{"formula": "CdLiO₂", "sg": "R3̄m, no. 166", "xc": "vdW-DF-C09", "remark": "doubtful: it includes the strain energy of another functional's geometry", "enthalpy of formation [eV atom⁻¹]": -1.28}
{"formula": "Zn4S2SeTe", "sg": "Pm", "xc": "r²SCAN", "cell volume per atom [Å³ per atom]": 22.5}
{"formula": "ordered RuGa₀.₅Al₀.₅", "sg": "P4/mmm, no. 123", "xc": "PW91", "N(E) within ~0.2 eV of EF [states/eV per atom]": 0.842, "mean Fermi speed [10⁵ m/s]": 4.517}
{"formula": "ordered Zr₀.₅Ti₀.₅Si", "sg": "P2₁/m, no. 11", "case": "substitutional zinc on the silicon site (Zn(Si)) (next to 2 Si, 4 Ti and 3 Zr), 25% Zn-doped, at a (100) biaxial strain of +1% (ordered structure's axes)", "xc": "PW91", "N(E) within ~0.4 eV of EF [states/eV per atom]": 0.602}
{"formula": "rhombohedral bismuth(III) telluride", "sg": "R3̄m, no. 166", "xc": "r2SCAN+D3(BJ)", "enthalpy of formation [eV atom⁻¹]": -0.27, "lab value": "formation enthalpy -77.4 kJ/mol, or -0.1604 eV/atom (298 K)"}
{"formula": "WNbN₂I₂", "sg": "Cm, no. 8", "case": "free-standing 2D crystal, 1L", "xc": "LDA", "remark": "doubtful: the cells may differ in a second way, such as a distortion that only some of them made, so their differences needn't come from the stated change", "enthalpy of formation [eV atom⁻¹]": -0.47}
{"formula": "Mg₄BaSi₃", "sg": "P4/mmm, no. 123", "case": "neutral vacancy on the barium sublattice (V(Ba)), 32-atom supercell, referenced to the pure elements", "xc": "GGA-PBEsol", "energy of formation [eV]": 3.19}
{"formula": "Mn₂CsP₂", "sg": "I4/mmm, no. 139", "case": "(101) surface plane, thickness t = 7.4 Å", "xc": "SevenNet-0 (machine-learned potential)", "surface energy γ [J/m²]": 0.83}
{"formula": "ordered In₀.₇₅Ga₀.₂₅S", "case": "free-standing 2D crystal", "xc": "GGA-PBE", "remark": "doubtful: it includes the strain energy of another functional's geometry", "enthalpy of formation [eV atom⁻¹]": -0.53}
{"formula": "Ca₂SrF₆", "sg": "P3̄m1, no. 164", "case": "(101̄0) surface plane, thickness t = 10.2 Å", "xc": "r²SCAN", "VBM depth below vacuum [eV]": 7.54}
{"formula": "SnPb₄Se₅", "sg": "R3̄m, no. 166", "case": "(010) surface plane, thickness t = 6.4 Å", "xc": "GGA-PBE", "remark": "doubtful: it includes the strain energy of another functional's geometry", "surface energy γ [J/m²]": 0.46}
{"formula": "Ga3AlAs4", "sg": "Cm", "case": "(010) surface, 4.1 Å film", "xc": "SCAN", "electron affinity χ [eV]": 3.72}
{"formula": "ordered GaAs₀.₅Sb₀.₅", "sg": "R3m, no. 160", "case": "(112̄0) surface plane, thickness t = 8.3 Å", "xc": "r²SCAN", "remark": "doubtful: it includes the strain energy of another functional's geometry", "surface energy γ [J/m²]": 0.55}
{"formula": "CsCl-type TiCo", "xc": "GGA-PBE", "maximum spin magnetic moment on a single atom [μB]": 0.001}
{"formula": "HgZnSe2", "sg": "R3m", "case": "(11-20) surface, 10.4 Å film", "xc": "Stillinger-Weber (force field)", "surface energy γ [J/m²]": 0.69}
{"formula": "indium(III) antimonide (InSb)", "sg": "Pmmn, no. 59", "xc": "PET-MAD-S 1.6 (machine-learned potential)", "remark": "doubtful", "enthalpy of formation [eV atom⁻¹]": -0.05, "lab value": "InSb (F-43m): formation enthalpy -30.5 kJ/mol (298.15 K)"}